At the AM05 level, Mn2Co2N (space group P4/mmm) (+1% biaxial strain in the (110) plane) shows a magnetic moment of 1.33 μB/atom.
According to HSE, trigonal TiNbCrN3 (space group P-3m1) (P-3m1 order with 0% unlike pairs) has a magnetic moment of 0.40 μB/atom.
According to GGA-PBE, SrCoSeO2 (space group P4/mmm) (on the lattice of SrCoSO2) has a magnetic moment of 0.00 μB/atom.
At the GGA-PBEsol level, Fe3Co2Pd (space group P-3m1) shows a magnetic moment of 2.04 μB/atom.